| compound | space group | functional | result |
|---|---|---|---|
| Ta2W3IrAl2 | P4mm | DFT-r2SCAN | atomic volume 15.9 Å³ per atom |
| SrBaSi | P4_2/mmc | SevenNet-0 (machine-learned potential) | minimum optical phonon frequency ω_min at the Γ point (imaginary modes negative) 23.37 cm⁻¹ |